First-principles data

* lead yttrium bromide (PbY2Br2) (R-3m): r²SCAN+rVV10 density-of-states mass of conduction electrons 1.6 m_e, effective density of states for electrons at T = 300 K 5.1e+19 per cm³, energy difference between the first and second conduction bands 1.36 eV, mh* 0.75 m_e, effective hole mass for density of states calculations 1.8 m_e, effective density of states for holes at T = 300 K 6.1e+19 per cm³
* magnesium cadmium sulfide (MgCdS2) (P3m1): DFT-r2SCAN density-of-states mass of conduction electrons 0.20 m_e, effective density of states for electrons at T = 300 K 2.3e+18 per cm³, energy difference between the first and second conduction bands 2.99 eV, mh* 2.0 m_e, effective hole mass for density of states calculations 3.9 m_e, effective density of states for holes at T = 300 K 1.9e+20 per cm³
* NdLaS2F2 (P4mm): DFT-r2SCAN density-of-states mass of conduction electrons 0.49 m_e, effective density of states for electrons at T = 300 K 8.5e+18 per cm³, energy difference between the first and second conduction bands 1.36 eV, mh* 1.3 m_e, effective hole mass for density of states calculations 3.8 m_e, effective density of states for holes at T = 300 K 1.9e+20 per cm³
* cesium lithium iron chloride (CsLiFe2Cl8) (C2/m): r²SCAN+U+rVV10 density-of-states mass of conduction electrons 16 m_e, effective density of states for electrons at T = 300 K 1.6e+21 per cm³, energy of the next same-spin conduction band above the lowest conduction band 0.00 eV, mh* 4.2 m_e, effective hole mass for density of states calculations 4.9 m_e, effective density of states for holes at T = 300 K 2.8e+20 per cm³
* sodium scandium tungsten oxide (NaScW2O8) (P2/c): DFT-r2SCAN density-of-states mass of conduction electrons 4.6 m_e, effective density of states for electrons at T = 300 K 2.5e+20 per cm³, energy difference between the first and second conduction bands 0.15 eV, mh* 4.5 m_e, effective hole mass for density of states calculations 7.6 m_e, effective density of states for holes at T = 300 K 5.2e+20 per cm³
* AgScGeS3 (Pnma): DFT-r2SCAN density-of-states mass of conduction electrons 0.57 m_e, effective density of states for electrons at T = 300 K 1.1e+19 per cm³, energy difference between the first and second conduction bands 0.31 eV, mh* 1.2 m_e, effective hole mass for density of states calculations 2.0 m_e, effective density of states for holes at T = 300 K 7.2e+19 per cm³
* sodium copper scandium fluoride (Na2CuScF7) (Pnma): DFT-r2SCAN density-of-states mass of conduction electrons 15 m_e, effective density of states for electrons at T = 300 K 1.4e+21 per cm³, energy of the next same-spin conduction band above the lowest conduction band 0.00 eV, mh* 23 m_e, effective hole mass for density of states calculations 14 m_e, effective density of states for holes at T = 300 K 1.3e+21 per cm³
* Fe4O5F3 (P1): r²SCAN+U density-of-states mass of conduction electrons 1.3 m_e, effective density of states for electrons at T = 300 K 3.6e+19 per cm³, energy of the next same-spin conduction band above the lowest conduction band 1.37 eV, energy offset to the CBM of the other spin channel 0.17 eV, mh* 5.2 m_e, effective hole mass for density of states calculations 7.0 m_e
* BeAg2GeS4 (I-4): DFT-r2SCAN density-of-states mass of conduction electrons 0.25 m_e, effective density of states for electrons at T = 300 K 3.1e+18 per cm³, energy difference between the first and second conduction bands 0.92 eV, mh* 1.4 m_e, effective hole mass for density of states calculations 3.5 m_e, effective density of states for holes at T = 300 K 1.6e+20 per cm³
* barium magnesium zirconium oxide (BaMg2Zr2O7) (I4/mmm): DFT-r2SCAN density-of-states mass of conduction electrons 1.0 m_e, effective density of states for electrons at T = 300 K 2.6e+19 per cm³, energy difference between the first and second conduction bands 0.02 eV, mh* 1.8 m_e, effective hole mass for density of states calculations 4.2 m_e, effective density of states for holes at T = 300 K 2.1e+20 per cm³
* C6H12N2O5S (P-1): r²SCAN+rVV10 density-of-states mass of conduction electrons 3.8 m_e, effective density of states for electrons at T = 300 K 1.9e+20 per cm³, energy difference between the first and second conduction bands 0.16 eV, mh* 40 m_e, effective hole mass for density of states calculations 17 m_e, effective density of states for holes at T = 300 K 1.8e+21 per cm³
* yttrium tin selenide (Y2SnSe4) (C2/m): r²SCAN+rVV10 density-of-states mass of conduction electrons 1.4 m_e, effective density of states for electrons at T = 300 K 4.1e+19 per cm³, energy difference between the first and second conduction bands 0.54 eV, mh* 0.59 m_e, effective hole mass for density of states calculations 0.68 m_e, effective density of states for holes at T = 300 K 1.4e+19 per cm³
* RuAmMgSrO6 (Pc): DFT-r2SCAN density-of-states mass of conduction electrons 6.0 m_e, effective density of states for electrons at T = 300 K 3.6e+20 per cm³, energy of the next same-spin conduction band above the lowest conduction band 0.00 eV, energy offset to the CBM of the other spin channel 2.28 eV, mh* 3.4 m_e, effective hole mass for density of states calculations 2.2 m_e
* skutterudite cobalt triarsenide: DFT-r2SCAN density-of-states mass of conduction electrons 3.5 m_e, effective density of states for electrons at T = 300 K 1.6e+20 per cm³, energy difference between the first and second conduction bands 0.00 eV, mh* 0.080 m_e, effective hole mass for density of states calculations 0.064 m_e, effective density of states for holes at T = 300 K 4.1e+17 per cm³
* PuAcN2I (P21/m): r²SCAN+rVV10 density-of-states mass of conduction electrons 20 m_e, effective density of states for electrons at T = 300 K 2.2e+21 per cm³, energy of the next same-spin conduction band above the lowest conduction band 0.00 eV, mh* 9.1 m_e, effective hole mass for density of states calculations 7.0 m_e, effective density of states for holes at T = 300 K 4.6e+20 per cm³
* potassium gold tantalum sulfide (K2AuTaS4) (Fddd): r²SCAN+rVV10 density-of-states mass of conduction electrons 1.4 m_e, effective density of states for electrons at T = 300 K 4.2e+19 per cm³, energy difference between the first and second conduction bands 0.01 eV, mh* 1.4 m_e, effective hole mass for density of states calculations 2.3 m_e, effective density of states for holes at T = 300 K 8.6e+19 per cm³